* lanthanum yttrium scandium oxide (La3YSc4O12) (space group Pm, #6): r2SCAN shifted to the HSE06 gap refractive index at 589 nm (along b) 2.04, refractive index at 589 nm (at 17° from c) 2.07, refractive index at 589 nm (at 17° from a) 2.08
* Sc-Zr-Ag compound ScZr2Ag (space group Pmma, #51): r²SCAN states at the Fermi level per eV per atom of its element (Sc 3d) 0.98, states at the Fermi level per eV per atom of its element (Zr 4d) 0.76, states at the Fermi level per eV per atom of its element (Ag 4d) 0.072